First-principles data

Crystal  Theory  Remark  Result
cyclo[CH<sub>2</sub>CH<sub>2</sub>CH<sub>2</sub>CH<sub>2</sub>CH]* + * → cyclo[CH<sub>2</sub>CH<sub>2</sub>CH<sub>2</sub>CHCH]* + H* over Ru(0001)  harmonic transition-state theory on rev-vdW-DF2  this method missed its lab check on barriers  log₁₀ of the forward rate constant k<sub>f</sub> (s⁻¹) at 200 °C 12.9; log₁₀ of the forward rate constant k<sub>f</sub> (s⁻¹) at 300 °C 13.0; log₁₀ of the forward rate constant k<sub>f</sub> (s⁻¹) at 400 °C 13.0; base-10 logarithm of the per-site reverse rate constant in s⁻¹ at 300 °C and unit coverages 7.1
the reaction cyclo[CCCHCHCHCH]* → CCHCHCHCHC* on Rh(111)  harmonic transition-state theory on rev-vdW-DF2  this method missed its lab check on barriers; the barrier may be too low, as DFT didn't follow the whole path  log₁₀ of the forward rate constant k<sub>f</sub> (s⁻¹) at 200 °C 5.6; log₁₀ of the forward rate constant k<sub>f</sub> (s⁻¹) at 300 °C 6.9; log₁₀ of the forward rate constant k<sub>f</sub> (s⁻¹) at 400 °C 7.9; log10 of the reverse rate constant in s⁻¹ at 300 °C 2.7
C<sub>2</sub>H<sub>5</sub>* → CH<sub>3</sub>* + CH<sub>2</sub>* step on Si-terminated RhSi(011), MnP prototype, with b < a < c  harmonic transition-state theory on rev-vdW-DF2  this method missed its lab check on barriers  log₁₀ of the forward rate constant k<sub>f</sub> (s⁻¹) at 200 °C -10.2; log₁₀ of the forward rate constant k<sub>f</sub> (s⁻¹) at 300 °C -6.2; log₁₀ of the forward rate constant k<sub>f</sub> (s⁻¹) at 400 °C -3.3; base-10 logarithm of the per-site reverse rate constant in s⁻¹ at 300 °C and unit coverages -4.3
H–Si bond scission of SiH* to H* + Si* over Mo(111)  harmonic transition-state theory on optB88-vdW//rev-vdW-DF2  the same calculation in rev-vdW-DF2 missed its lab check on barriers  log₁₀ of the forward rate constant k<sub>f</sub> (s⁻¹) at 200 °C 11.7; log₁₀ of the forward rate constant k<sub>f</sub> (s⁻¹) at 300 °C 12.0; log₁₀ of the forward rate constant k<sub>f</sub> (s⁻¹) at 400 °C 12.2; base-10 logarithm of the per-site reverse rate constant in s⁻¹ at 300 °C and unit coverages 7.8
C<sub>2</sub>H<sub>2</sub> + O → CHC + OH reaction with all species adsorbed on Ir(111)  harmonic transition-state theory on r2SCAN+rVV10//rev-vdW-DF2  the same calculation in rev-vdW-DF2 missed its lab check on barriers  log10 of the site-normalized forward rate constant in s⁻¹ at unit coverages, 200 °C -4.8; log10 of the site-normalized forward rate constant in s⁻¹ at unit coverages, 300 °C -1.6; log10 of the site-normalized forward rate constant in s⁻¹ at unit coverages, 400 °C 0.6; base-10 logarithm of the per-site reverse rate constant in s⁻¹ at 300 °C and unit coverages 4.1